| Compound | Symmetry | System | Method | Remark | Result |
|---|---|---|---|---|---|
| added Sn atom in a-HfO$_2$ | - | averaged over cells with only the lowest-energy site of each counted | r2SCAN+rVV10 on r2SCAN geometries | not checked against measurements; a learned potential made the glass | E(+4/+2) - E$_{VBM}$ 1.53 eV |
| GeAsSe | Pnna | interstitial O | r2SCAN+rVV10 with HSE06 band edges | a lower state may be missing; the guest may have taken a host atom's site | E(+2/0) - E$_{VBM}$ 0.31 eV; E$_{CBM}$ - E(+2/0) 1.96 eV |
| magnesium oxide | - | C-on-O substitution (C$_{\mathrm{O}}$), spin magnetic moments of 0 and 1 μB in charge states +4 and +3, respectively | r2SCAN | it has rearranged away from the named sites; one charge is never the lowest (negative U); an unsure charge correction; this method missed its lab check | E(+4/+3) - E$_{VBM}$ 1.20 eV; E$_{CBM}$ - E(+4/+3) 4.49 eV |
| an adatom of H on free-standing monolayer TiS3 | - | - | r2SCAN+rVV10 + spin-orbit coupling | a carrier spreads over the cell; the same atoms are lower as another defect; such values missed their lab check | E(0/−1) - E$_{VBM}$ 0.68 eV; E$_{CBM}$ - E(0/−1) -0.16 eV; vacuum-referenced (0/-1) charge transition level -4.91 eV |
| m-zirconia | - | vanadium-on-Zr substitution, spin magnetic moments of 1 and 2 μB in charge states 0 and -1, respectively | r2SCAN | this method missed its lab check | E(0/−1) - E$_{VBM}$ 2.11 eV; E$_{CBM}$ - E(0/−1) 2.05 eV |
| MgZnO2 | Pmc2_1 | Zn-site B, alloy with an ordered atomic arrangement | HSE06 + a hydrogenic model with r2SCAN's band mass | the host's gap may be too narrow; this method missed its lab check | E(+1/0) - E$_{VBM}$ 3.78 eV; E$_{CBM}$ - E(+1/0) 0.08 eV |
| alpha-calcium fluoride | - | Na-on-Ca substitution (Na$_{\mathrm{Ca}}$), spin magnetic moments of 2 and 1 μB in charge states +1 and 0, respectively | DD-r2SCAN | - | E(+1/0) - E$_{VBM}$ 2.70 eV; E$_{CBM}$ - E(+1/0) 10.06 eV |
| indium phosphide | - | vacancy–Be complex (v$_{\mathrm{P}}$–Be$_{\mathrm{In}}$), lowest-energy configuration for each charge state | r2SCAN | - | E(+2/0) - E$_{VBM}$ 0.21 eV; pressure coefficient of ε(+2/0) − E$_V$ -104 meV/GPa; pressure coefficient of the depth of the (+2/0) charge transition level below the conduction band edge 189 meV/GPa |
| MgZn3Se4 | P-43m | Rh on Zn's site, an ordered alloy | r2SCAN with HSE06 band edges | less sure for a partly filled d or f shell; the host's gap may be too narrow | E(+1/0) - E$_{VBM}$ 0.59 eV; E$_{CBM}$ - E(+1/0) 2.05 eV; E(0/−1) - E$_{VBM}$ 2.15 eV; E$_{CBM}$ - E(0/−1) 0.49 eV |
| gallium nitride | - | Cd–Cd complex (Cd$_{\mathrm{Ga}}$–Cd$_{\mathrm{Ga}}$), lowest-energy configuration for each charge state | HSE06 | the spin is unsure; not checked against measurements | E(+1/0) - E$_{VBM}$ 0.10 eV; pressure coefficient of ε(+1/0) − E$_V$ -4 meV/GPa; pressure coefficient of the depth of the (+1/0) charge transition level below the conduction band edge 43 meV/GPa |
| anatase titanium dioxide | - | Cr-on-Ti substitution (Cr$_{\mathrm{Ti}}$), spin magnetic moments of 2 and 3 μB in charge states 0 and -1, respectively | DD-r2SCAN | - | E(0/−1) - E$_{VBM}$ 1.85 eV; E$_{CBM}$ - E(0/−1) 2.12 eV |
| β-silicon nitride | - | vacancy–Ti complex (v$_{\mathrm{N}}$–Ti$_{\mathrm{Si}}$), N site with Si coordination number 3 and average bond distance 1.73 Å, supercell moment 0 μB for charge +1, 1 μB for charge 0 | r2SCAN | this method missed its lab check | E(+1/0) - E$_{VBM}$ 1.32 eV; E$_{CBM}$ - E(+1/0) 3.67 eV |
| rhombohedral yttrium oxyfluoride | - | Fe-on-Y substitution (Fe$_{\mathrm{Y}}$) | HSE06 | less sure for a partly filled d or f shell; the host's gap may be too narrow; this method missed its lab check | E(0/−1) - E$_{VBM}$ 3.65 eV; E$_{CBM}$ - E(0/−1) 2.99 eV; E(−1/−2) - E$_{VBM}$ 5.92 eV; E$_{CBM}$ - E(−1/−2) 0.71 eV |
| cubic yttrium oxide | Ia$\bar{3}$, no. 206 | Bi-on-Y substitution (Bi$_{\mathrm{Y}}$), Y site with 6 O ligands, mean bond length 2.28 Å, net spin moment 1 μB when the charge is -1 and 0 μB when it is -2, metastable geometry at charge -2 | DD-r2SCAN | one charge is never the lowest (negative U) | E(−1/−2) - E$_{VBM}$ 5.34 eV; E$_{CBM}$ - E(−1/−2) 1.47 eV |
| 1T-HfS2 | P-3m1 | Bi on S's site | DD-RSH-CAM | not converged with the cell's size; spin-orbit coupling matters here, and is left out; an unsure finite-size correction; this method missed its lab check | E(+5/+4) - E$_{VBM}$ 0.37 eV; E$_{CBM}$ - E(+5/+4) 1.70 eV |
| ordered Ga$_{0.25}$Al$_{0.75}$P | P$\bar{4}$3m, no. 215 | Be-on-Al substitution (Be$_{\mathrm{Al}}$), ordered alloy | HSE06 + a hydrogenic model with r2SCAN's band mass | not checked against measurements | E(0/−1) - E$_{VBM}$ 0.12 eV; E$_{CBM}$ - E(0/−1) 2.19 eV |
| magnesium aluminate spinel | - | W-on-Mg substitution (W$_{\mathrm{Mg}}$) | G0W0@r2SCAN + r2SCAN relaxation energies | spin-orbit coupling matters here, and is left out; less sure for a partly filled d or f shell; an unsure finite-size correction; the host's gap may be too narrow; not converged with the cell's size; not checked against measurements | E(+4/+3) - E$_{VBM}$ 2.40 eV |
| YAG (YAG) | - | Ag-on-Al substitution (Ag$_{\mathrm{Al}}$), at the 16a Wyckoff position with 6 O nearest neighbours, average distance 1.92 Å | DD-RSH-CAM | less sure for a partly filled d or f shell; the host's gap may be too wide | E(+2/+1) - E$_{VBM}$ 1.49 eV; E$_{CBM}$ - E(+2/+1) 6.58 eV; E(+1/0) - E$_{VBM}$ 1.96 eV; E$_{CBM}$ - E(+1/0) 6.12 eV; E(0/−1) - E$_{VBM}$ 3.47 eV; E$_{CBM}$ - E(0/−1) 4.61 eV |
| c-boron nitride | - | missing B atom (v$_{\mathrm{B}}$), spin magnetic moments of 3 and 2 μB in charge states 0 and -1, respectively | HSE06 | - | E(0/−1) - E$_{VBM}$ 2.24 eV; E$_{CBM}$ - E(0/−1) 3.55 eV |
| 3C-SiC | F-43m | vanadium (V, which isn't a vacancy) on Si's site, in its lowest form at each charge | r2SCAN | not checked against measurements | E(+1/0) - E$_{VBM}$ 1.07 eV; pressure coefficient of ε(+1/0) − E$_V$ 11 meV/GPa; pressure coefficient of the depth of the (+1/0) charge transition level below the conduction band edge -13 meV/GPa |
| zircon-type ZrSiO$_4$ | - | Sr-on-Si substitution (Sr$_{\mathrm{Si}}$) | HSE06 | the host's gap may be too narrow | E(0/−2) - E$_{VBM}$ 2.52 eV; E$_{CBM}$ - E(0/−2) 3.93 eV |
| zinc-blende ZnSe | F-43m | P on Se's site, in its lowest form at each charge | HSE06 | not checked against measurements | E(+1/0) - E$_{VBM}$ 0.36 eV; pressure coefficient of ε(+1/0) − E$_V$ -126 meV/GPa; pressure coefficient of the depth of the (+1/0) charge transition level below the conduction band edge 199 meV/GPa |
| Bi$_3$SbTe$_6$ | R$\bar{3}$m, no. 166 | interstitial Zn (Zn$_{\mathrm{i}}$), ordered alloy | HSE06 | a lower state may be missing; spin-orbit coupling matters here, and is left out; this method missed its lab check | E(+2/0) - E$_{VBM}$ 0.52 eV; E$_{CBM}$ - E(+2/0) 0.20 eV |
| an adatom of Zn on free-standing monolayer 2H-WSe2 | - | - | r2SCAN+rVV10 | such values missed their lab check | E(+1/0) - E$_{VBM}$ -0.30 eV; E$_{CBM}$ - E(+1/0) 2.00 eV; vacuum-referenced (+1/0) charge transition level -5.65 eV |